First-principles data

1. an As vacancy near the interface of pseudomorphic In0.5Al0.5As on In0.5Ga0.5As(001), 6.6 Å into the In0.5Ga0.5As from interface 1, at a site bonded to 2 Ga + 2 In: TASK (remark: one site in one model; a metastable level in HSE06; the same calculation in HSE06 missed its lab check) trap energy E_T − E_V for the +1/0 transition, with respect to the In0.5Ga0.5As valence band 0.69 eV
2. amorphous oxide of In and Ga in the atomic ratio 1:5, O atom (bonded to 1 In and 2 Ga; 3.89 Å from the defect) at an O vacancy (charge 0; the missing O was bonded to 1 In and 2 Ga; nearest metals Ga at 1.5 Å, In at 1.8 Å, Ga at 2.3 Å, Ga at 3.2 Å and Ga at 3.4 Å): DFT-r2SCAN (remark: not checked against measurements; a learned potential made the glass; with the core hole its sign may differ) O 1s XPS binding energy shift (initial-state approximation) referenced to the mean of all O sites in the defect-free film -0.46 eV, initial-state O 1s core-level binding energy shift relative to the same atom in the defect-free structure -0.18 eV
3. Si,Ti-codoped polar orthorhombic HfO2 (Pca2₁) with 6.25% Si and 6.25% Ti on the cation sites, relaxed lattice parameters and positions (zero stress), one Hf28Si2Ti2O64 SQS, no configurational averaging: DFT-HSE06 (remark: not checked against measurements; the polar phase is strongly distorted) calculated band gap (counting any defect levels) 5.01 eV
4. bromellite (BeO), beryllium-site cerium, Δμ_i = 0 for all elements, relative to the elemental phases: rev-vdW-DF2 with HSE06 band edges (remark: not checked against measurements) E_form (E_F at midgap) 6.23 eV, stable charge state q at midgap E_F 1 e
5. initially clean Cu(111) with 9.1 Cl atoms added per nm², recoil ejection of Cl from the surface, outermost Cl atom with 3 Cl-Cu bonds to the surface, recoil along the outward surface normal, 0.66 nm² cell, 0 K: RPBE on r2SCAN geometries (remark: the same calculation in r2SCAN missed its lab check on differences between elements' cohesive energies) energy cost of removing a neutral chlorine atom with all atomic positions fixed 1.97 eV
6. unmodified (001) face of monoclinic-phase ZrO2, etch step *OH + *OH → *O + H2O(g) (H2O forming from OH and a neighbouring OH; once the site has reacted with 2 HBr), 1.07 nm² supercell: r2SCAN+rVV10 (remark: the saddle covers only a later part of the step; the surface is metastable, as it has a lower form) O-H separation at the saddle point (bond formed in the reaction) 1.14 Å, O-H separation at the saddle point (bond broken in the reaction) 1.27 Å, O-Zr distance at the transition state, a bond that the reaction breaks, shorter of two 2.18 Å, O–Zr distance at the saddle point, longer of two bonds broken by the reaction 3.85 Å, lower bound on the imaginary-mode wavenumber of the transition state 211 cm^-1
7. V_Ge center in the near-interface region of SiO2-on-Si0.75Ge0.25(001) with Si0.75Ge0.25 strained in plane to Si, 4.7 Å into the Si0.75Ge0.25 from interface 2, site bonded to 1 Ge + 3 Si, E_F at the Si0.75Ge0.25 VBM, vs. Ge: DFT-r2SCAN (remark: one site in one model; not checked against measurements) defect formation energy in charge state +2 4.14 eV, defect formation energy in charge state +1 3.64 eV, defect formation energy in charge state -2 4.16 eV
8. tetragonal HfSiO4 (I4_1/amd, tetragonal), silicon-site phosphorus paired with a hafnium monovacancy, charge -3, atom: P with 4 O at 1.50 to 1.58 Å, part of the defect: r2SCAN ΔSCF (remark: such values missed their lab check, which had only other elements) P 2p core-level shift with respect to P_Si in the +1 charge state -1.72 eV, P 2p BE shift due to initial-state effects, relative to the P-on-Si defect at q = +1 -1.74 eV, P 2p XPS shift due to final-state effects (referenced to phosphorus substituting for silicon in the +1 charge state) 0.02 eV
9. O-covered W(110) (0.50 ML, threefold sites, 2×1), N atom (in H3N2; bonded to 2 H and N, and to W of the surface) of the adsorbed product of the step N2H4 → NHNH2* + H* (N2H4 dissociates at a bond to H), adsorbate coverage of 0.88 per nm²: RPBE ΔSCF on r2SCAN+rVV10 geometries (remark: its lab check passed, but had no case like this; the product may have lower forms) N 1s binding energy (referenced to the Fermi level, calibrated to one measured line) 400.80 eV
10. the reaction CoCp(CO)2* → CoCp(CO)* + CO* on Co/Si-terminated CoSi(100) precovered with 20.5 Co per nm², 1.56 nm² cell: rev-vdW-DF2 (remark: this method missed its lab check on clean surfaces' barriers; no saddle was found on the path) highest energy on the proposed pathway, relative to the vapour-phase reactant -3.32 eV
11. sulfur at the coincidence-lattice interface of iridium (111) with the nitrogen-terminated (0001) face of WC-type TaN, most energetically favourable site, 1 impurity atom per 1.02 nm², cell matching 16:13, misorientation 13.9°, strain on TaN 2.7%/2.7%: DFT-r2SCAN (remark: an idealized interface, with no sites tried inside the TaN) nearest N neighbour distance from the S solute 1.75 Å, nearest Ir neighbour distance from the S solute 2.31 Å, net atomic charge of the S solute (Bader) 0.19 e, Voronoi cell volume of the S solute 17.0 Å³
12. C vacancy near the interface of a SiO2 layer on 4H-SiC(11-20), 2.3 Å past interface 1 into 4H-SiC, position bonded to 4 silicon atoms: TASK (remark: one site in one model; shallow levels aren't counted; the carrier is trapped on other atoms nearby; involves a charge that breaks a bond of the interface's own) equilibrium charge state for E_F = E_VBM of 4H-SiC 1 e, q(E_F = E_C), 4H-SiC -2 e